Calculated properties

According to DFT-r2SCAN, O substituting for N in a stack of amorphous HfO2 sandwiched between TaN(001) electrodes (in the electrode's outer plane at interface 1, at a site bonded to 1 Hf + 5 Ta, 8.0×10¹³ per cm²) (remark: one site in one model) has a minimum bond length at the O atom (O–Hf bond) of 2.2 Å and an oxygen Bader charge of -1.43 e.